{"compound": "tetragonal rubidium niobate (RbNbO3)", "space_group": "No. 99", "method": "HSE06@PBE", "remark": "doubtful: the cells may differ in a second way, such as a distortion that only some of them made, so their differences needn't come from the stated change", "computed min. direct gap [eV]": 4.587}
{"compound": "rhombohedral ordered Sc0.8In0.2N", "space_group": "No. 166", "system": "(0001) in-plane biaxial strain of +3%", "method": "DFT-PBEsol", "computed min. direct gap [eV]": 1.469}
{"compound": "InAl5Sb6", "space_group": "C222", "system": "+2.4% uniaxial strain along [100]", "method": "DFT-PBEsol", "computed min. direct gap [eV]": 1.009}
{"compound": "monoclinic ordered Zr0.25Ti0.75O2", "space_group": "No. 3", "system": "+1.6% [001] uniaxial strain, lateral dimensions fixed", "method": "HSE03", "computed min. direct gap [eV]": 3.991}
{"compound": "orthorhombic ordered Hf0.5Zr0.5O2", "space_group": "No. 65", "system": "biaxially strained by -3% in the (001) plane, cell otherwise fixed", "method": "GLLB-SC", "computed min. direct gap [eV]": 7.131}
{"compound": "monoclinic PtPdS4", "space_group": "No. 14", "method": "HSE06@PBE", "computed min. direct gap [eV]": 1.902}
{"compound": "trigonal ordered SbTe0.5Se0.5", "space_group": "No. 156", "system": "(0001) in-plane biaxial strain of +1%", "method": "HSEsol", "remark": "doubtful: the step to a band edge, which was taken from another method's bands, may not hold here", "computed min. direct gap [eV]": 0.255}
{"compound": "hexagonal YAlO3", "space_group": "P63/mmc", "system": "+4.5% biaxial strain in the (11-20) plane", "method": "GW (G₀W₀@PBE)", "computed min. direct gap [eV]": 5.355}
{"compound": "monoclinic lanthanum orthotantalate (LaTaO4)", "space_group": "No. 13", "system": "uniaxial strain ∥ [001]: -0.5%", "method": "WC", "computed min. direct gap [eV]": 4.098}
{"compound": "orthorhombic InGaAlP3", "space_group": "No. 44", "system": "(001) in-plane biaxial strain of -2%", "method": "PBE+D3(BJ)", "computed min. direct gap [eV]": 1.556}
{"compound": "rhombohedral ordered RuGe0.25Si0.75", "space_group": "No. 146", "system": "biaxially strained by +4.5% in the (11-20) plane, cell otherwise fixed", "method": "HSEsol", "remark": "doubtful: the step to a band edge, which was taken from another method's bands, may not hold here", "computed min. direct gap [eV]": 0.549}
{"compound": "Sr2AlBiO6", "space_group": "Fm-3m", "system": "on the lattice of Sr2AlTaO6", "method": "DFT-HSE06", "computed min. direct gap [eV]": 2.099}
{"compound": "orthorhombic Ca2ScNbO6", "space_group": "No. 25", "method": "DFT-r2SCAN", "computed min. direct gap [eV]": 2.982}
{"compound": "tetragonal ordered InP0.5As0.5", "space_group": "No. 115", "system": "(001) in-plane biaxial strain of +1%", "method": "DFT-HSE06", "computed min. direct gap [eV]": 1.027}
{"compound": "delafossite LaCuO2", "space_group": "No. 166", "system": "biaxially strained by +1.5% in the (0001) plane, cell otherwise fixed", "method": "PBEsol+U", "computed min. direct gap [eV]": 2.985}
{"compound": "Ge3SiO8", "space_group": "P2", "system": "-2.25% biaxial strain in the (100) plane, other dimensions held", "method": "WC", "computed min. direct gap [eV]": 3.109}